Computed values

r2SCAN gives a thin film exposing the (001) face of InVO₄ (about 7 Å thick, with S for the outermost O) a density of states within about 0.2 eV of the Fermi level of 0.279 states/eV per atom, a spin polarisation near the Fermi level of 70.49 % and a largest spin moment on one atom of 1.195 μB.

r2SCAN gives Ti3Sn in I4/mmm a density of states within about 0.2 eV of the Fermi level of 1.041 states/eV per atom and a mean Fermi velocity of 2.419 10⁵ m/s.

AM05 gives the (101̄1) facet of HfMn₆Sn₆ in P6/mmm, #191 (12.2 Å film) a density of states within about 0.2 eV of the Fermi level of 0.575 states/eV per atom, a spin polarisation near the Fermi level of 0.30 % and a largest spin moment on one atom of 2.944 μB.

mBEEF predicts that the (11-20) surface of BaMgAuZn in R3m (7.0 Å film) (remark: doubtful) has a density of states within about 0.2 eV of the Fermi level of 0.591 states/eV per atom.

HISS gives the (001) facet of Al₁₂Si in Im3̄, #204 (11.4 Å film) a density of states within about 0.2 eV of the Fermi level of 0.325 states/eV per atom.

GAM predicts that the (101̄1) facet of FeNi₆ in R3̄, #148 (12.3 Å film) has a density of states within about 0.2 eV of the Fermi level of 1.339 states/eV per atom, a spin polarisation near the Fermi level of -76.50 % and a largest spin moment on one atom of 3.047 μB.

PBEsol predicts that FeIr₅ in Cm, #8 has a density of states within about 0.2 eV of the Fermi level of 1.111 states/eV per atom, a spin polarisation near the Fermi level of 12.56 %, a shear modulus (Hill average) of 159.2 GPa, a Young's modulus (Hill average) of 412.8 GPa, a largest spin moment on one atom of 2.467 μB and a Poisson's ratio (Hill average) of 0.296.

vdW-DF-cx gives a thin film exposing the (101) face of Ti₃Mo₂Zn (about 9 Å thick ({310} on the underlying cubic axes), with Zr for the outermost Ti) a density of states within about 0.2 eV of the Fermi level of 1.068 states/eV per atom.

PBEsol predicts that the (10-10) surface of UNi2 in P63/mmc (8.4 Å film) has a density of states within about 0.2 eV of the Fermi level of 1.847 states/eV per atom, a spin polarisation near the Fermi level of 44.32 % and a largest spin moment on one atom of 1.463 μB.

vdW-DF2 predicts that the (112̄0) facet of Co₂PdNi in P6̄m2, #187 (7.7 Å film) has a density of states within about 0.2 eV of the Fermi level of 1.139 states/eV per atom, a spin polarisation near the Fermi level of -80.24 % and a largest spin moment on one atom of 1.936 μB.

r2SCAN predicts that the (100) facet of FeCo₄Ni₈ in C2/m, #12 (7.8 Å film) has a density of states within about 0.2 eV of the Fermi level of 0.904 states/eV per atom, a spin polarisation near the Fermi level of -70.47 % and a largest spin moment on one atom of 3.056 μB.

r²SCAN+SOC gives Ba2Rh in P-3m1 (remark: doubtful) a density of states within about 0.2 eV of the Fermi level of 0.612 states/eV per atom.